Computed values

Q: What does PBEsol give for CaMg2CdTe3Se in Immm (remark: doubtful: the cell and its end members may not have kept one structure)?
A: The mixing energy relative to CaMg2CdSe4 and CaMg2CdTe4 in the I4/mmm structure is 10.76 meV atom⁻¹.

Q: What does HSE06 give for CaMg2CdTeSe3 in Immm (remark: doubtful: the cell and its end members may not have kept one structure)?
A: The mixing energy relative to CaMg2CdSe4 and CaMg2CdTe4 in the I4/mmm structure is 37.40 meV atom⁻¹.